| Formula | Case | Theory | Remark | Binding energy Eb of the zirconium 3d5/2 level with respect to the vacuum level on a scale anchored to one measured peak [eV] |
|---|---|---|---|---|
| clean (001)-oriented monoclinic ZrO2 surface | surface Zr atom (bonded to 6 O; 1.1 Å below the surface's top heavy atom; one of 4 alike) | HSE06 ΔSCF on r2SCAN+rVV10 geometries | its lab check passed, but had no case like this; the surface is metastable, as it has a lower form; its calibration, in a metal, may not carry over; less sure for a transition metal in a compound | 187.13 |